Relaxed structures from a DFT study of interstitial Ca in Si (Fd-3m)

They can include metastable forms, forms that only their symmetry keeps from distorting, and reference structures, such as a clean host or a free molecule. Many lattices were held, and may come from another functional. Learned potentials proposed many of the starting structures, and made any amorphous part.

A supercell with the defect (1 Ca and 216 Si atoms), relaxed in HSE06:
217
Lattice="16.3327 0 0 0 0 16.3327 0 -16.3327 0" pbc="T T T"
Si 11.573 -15.656 0.685
Si 0.678 -15.649 0.677
Si 6.037 -15.568 0.665
Si 3.348 -12.879 0.67
Si 8.841 -12.92 0.687
Si 14.29 -12.931 0.68
Si 0.673 -10.201 0.679
Si 6.122 -10.206 0.679
Si 11.57 -10.209 0.681
Si 3.403 -7.485 0.68
Si 8.855 -7.495 0.673
Si 14.317 -7.512 0.675
Si 0.682 -4.766 0.681
Si 6.127 -4.769 0.682
Si 11.636 -4.828 0.679
Si 3.393 -2.036 0.685
Si 14.302 -2.049 0.675
Ca 8.167 -1.358 1.359
Si 10.206 -14.285 2.04
Si 15.651 -14.29 2.041
Si 4.696 -14.226 2.044
Si 7.478 -11.56 2.049
Si 12.93 -11.57 2.042
Si 2.015 -11.542 2.048
Si 15.66 -8.854 2.044
Si 4.762 -8.845 2.041
Si 10.211 -8.849 2.044
Si 2.043 -6.123 2.043
Si 7.492 -6.133 2.036
Si 4.759 -3.399 2.037
Si 15.655 -3.406 2.045
Si 2.031 -0.674 2.047
Si 12.94 -0.686 2.037
Si 12.984 -6.175 2.053
Si 10.295 -3.485 2.058
Si 6.585 -16.109 2.942
Si 14.292 -15.652 3.402
Si 3.387 -15.645 3.409
Si 0.672 -12.923 3.405
Si 6.117 -12.919 3.41
Si 11.569 -12.928 3.407
Si 3.397 -10.2 3.405
Si 8.848 -10.206 3.406
Si 14.29 -10.207 3.403
Si 0.68 -7.484 3.403
Si 6.126 -7.485 3.402
Si 11.576 -7.492 3.404
Si 3.403 -4.761 3.406
Si 8.846 -4.77 3.4
Si 14.299 -4.77 3.406
Si 0.678 -2.043 3.406
Si 11.578 -2.038 3.404
Si 8.863 -15.569 3.49
Si 6.041 -2.053 3.486
Si 2.028 -14.285 4.77
Si 12.929 -14.292 4.763
Si 7.484 -14.227 4.83
Si 4.758 -11.555 4.769
Si 10.208 -11.564 4.77
Si 15.646 -11.566 4.767
Si 2.039 -8.841 4.766
Si 7.486 -8.845 4.765
Si 12.93 -8.848 4.767
Si 4.765 -6.123 4.762
Si 10.211 -6.126 4.764
Si 15.655 -6.125 4.768
Si 2.036 -3.402 4.77
Si 7.49 -3.398 4.769
Si 12.933 -3.407 4.765
Si 4.698 -0.677 4.829
Si 10.209 -0.683 4.773
Si 15.651 -0.681 4.766
Si 0.672 -15.65 6.132
Si 6.118 -15.645 6.139
Si 11.571 -15.648 6.128
Si 3.401 -12.928 6.126
Si 14.287 -12.929 6.127
Si 0.68 -10.207 6.126
Si 6.123 -10.2 6.131
Si 11.572 -10.207 6.124
Si 3.402 -7.482 6.126
Si 8.847 -7.486 6.125
Si 14.292 -7.487 6.122
Si 0.68 -4.767 6.125
Si 6.122 -4.762 6.125
Si 11.568 -4.763 6.124
Si 8.843 -2.036 6.135
Si 14.292 -2.042 6.126
Si 8.857 -12.88 6.178
Si 3.351 -2.049 6.177
Si 4.758 -14.285 7.5
Si 10.211 -14.285 7.494
Si 15.646 -14.288 7.489
Si 2.04 -11.568 7.487
Si 12.927 -11.568 7.487
Si 7.48 -11.543 7.512
Si 4.761 -8.842 7.488
Si 10.208 -8.849 7.485
Si 15.652 -8.847 7.486
Si 2.041 -6.122 7.486
Si 7.485 -6.124 7.485
Si 12.932 -6.127 7.482
Si 4.757 -3.403 7.492
Si 10.208 -3.403 7.487
Si 15.654 -3.403 7.485
Si 2.014 -0.674 7.513
Si 7.48 -0.673 7.497
Si 12.931 -0.68 7.487
Si 14.29 -15.652 8.849
Si 0.679 -12.929 8.849
Si 11.574 -12.929 8.849
Si 3.402 -10.207 8.848
Si 14.291 -10.208 8.847
Si 0.682 -7.486 8.846
Si 6.124 -7.485 8.847
Si 11.572 -7.489 8.841
Si 3.402 -4.767 8.848
Si 8.846 -4.766 8.846
Si 14.294 -4.767 8.841
Si 6.121 -2.043 8.85
Si 11.571 -2.042 8.845
Si 3.395 -15.649 8.856
Si 8.85 -15.648 8.85
Si 6.122 -12.924 8.855
Si 8.848 -10.201 8.854
Si 0.673 -2.043 8.855
Si 2.038 -14.288 10.215
Si 7.486 -14.29 10.209
Si 12.931 -14.288 10.208
Si 4.76 -11.567 10.213
Si 10.208 -11.57 10.207
Si 15.652 -11.569 10.209
Si 7.484 -8.855 10.2
Si 2.041 -8.847 10.208
Si 12.931 -8.848 10.207
Si 4.76 -6.126 10.205
Si 10.21 -6.132 10.199
Si 15.653 -6.126 10.206
Si 2.043 -3.402 10.206
Si 7.483 -3.406 10.205
Si 12.937 -3.406 10.2
Si 4.762 -0.68 10.21
Si 10.211 -0.68 10.206
Si 15.659 -0.679 10.201
Si 8.853 -7.513 11.542
Si 14.318 -2.048 11.543
Si 0.678 -15.652 11.571
Si 6.125 -15.652 11.569
Si 11.575 -15.652 11.564
Si 3.401 -12.928 11.573
Si 8.848 -12.932 11.57
Si 14.292 -12.932 11.569
Si 0.681 -10.208 11.569
Si 6.124 -10.207 11.57
Si 11.572 -10.213 11.567
Si 3.405 -7.488 11.568
Si 14.292 -7.487 11.568
Si 0.687 -4.768 11.565
Si 6.121 -4.771 11.56
Si 11.574 -4.77 11.555
Si 3.402 -2.042 11.569
Si 8.852 -2.049 11.558
Si 4.764 -14.292 12.931
Si 10.211 -14.293 12.931
Si 15.653 -14.288 12.931
Si 2.04 -11.568 12.933
Si 7.485 -11.569 12.93
Si 12.932 -11.573 12.929
Si 10.21 -8.855 12.924
Si 4.761 -8.848 12.93
Si 15.653 -8.848 12.929
Si 7.475 -6.175 12.875
Si 2.046 -6.127 12.929
Si 12.931 -6.127 12.928
Si 4.762 -3.407 12.927
Si 10.214 -3.41 12.914
Si 15.661 -3.406 12.923
Si 2.041 -0.68 12.93
Si 7.491 -0.686 12.92
Si 12.981 -0.673 12.879
Si 8.849 -4.828 14.223
Si 11.634 -2.047 14.225
Si 8.842 -15.655 14.287
Si 14.296 -15.652 14.285
Si 3.4 -15.648 14.29
Si 0.678 -12.929 14.287
Si 6.121 -12.929 14.292
Si 11.568 -12.931 14.293
Si 3.402 -10.206 14.288
Si 8.847 -10.209 14.29
Si 14.293 -10.213 14.289
Si 0.686 -7.489 14.288
Si 6.124 -7.491 14.284
Si 11.574 -7.499 14.286
Si 3.404 -4.763 14.292
Si 14.305 -4.771 14.286
Si 0.682 -2.042 14.29
Si 6.124 -2.038 14.282
Si 2.033 -14.285 15.649
Si 12.93 -14.293 15.649
Si 7.484 -8.849 15.649
Si 4.764 -6.126 15.649
Si 10.215 -6.135 15.644
Si 7.47 -3.486 15.564
Si 12.945 -3.41 15.646
Si 10.292 -0.669 15.567
Si 15.655 -0.679 15.649
Si 7.488 -14.285 15.655
Si 4.757 -11.563 15.652
Si 10.207 -11.569 15.653
Si 15.653 -11.57 15.652
Si 12.936 -8.855 15.65
Si 2.043 -8.848 15.652
Si 15.66 -6.131 15.65
Si 2.041 -3.403 15.652
Si 4.755 -0.684 15.651
Si 9.747 -2.946 16.113
